{"formula": "Sc2Al2BN5", "sg": "R3m", "xc": "PET-MAD-S 1.6 (machine-learned potential)", "remark": "without LO-TO splitting", "top optical phonon [cm-1]": 1101}
{"formula": "Li2TaVS6", "sg": "R3", "xc": "DFT-PBEsol", "mean electron mass [m_e]": 0.49}
{"formula": "IrCo2Pt", "sg": "C2/m, no. 12", "case": "+2% biaxial strain in the (001) plane", "xc": "PET-OMat-S (machine-learned potential)", "energy relative to the unstrained cell [meV/atom]": 11.39, "mean in-plane stress, positive in tension [GPa]": 6.671}
{"formula": "anatase-type ZrO2", "case": "+1.5% uniaxial strain along [001]", "xc": "WC", "calculated band gap [eV]": 3.98, "experiment": "ZrO2 (phase not stated): band gap = 5.8 eV (gate oxide)"}
{"formula": "SrClI", "sg": "F-43m", "xc": "DFT-PBEsol", "remark": "without LO-TO splitting", "top optical phonon [cm-1]": 121}
{"formula": "InScZnO4", "sg": "R3m", "xc": "MACE-MPA-0+D3(BJ) (machine-learned potential)", "lowest optical phonon at the zone centre (negative if imaginary) [cm⁻¹]": 76.86}
{"formula": "LaLuAl2O6", "sg": "I-42m, no. 121", "case": "at 1.5 GPa", "xc": "DFT-PBE", "mean electron mass [m_e]": 0.74}
{"formula": "YAlN2", "sg": "P-6m2, no. 187", "xc": "SevenNet-l3i5+D3(BJ) (machine-learned potential)", "shear modulus (Hill average) [GPa]": 46.00, "Young's modulus (Hill average) [GPa]": 125.3, "elastic constant C11 [GPa]": 196.6, "elastic constant C12 [GPa]": 163.3, "elastic constant C13 [GPa]": 98.11, "elastic constant C33 [GPa]": 246.7}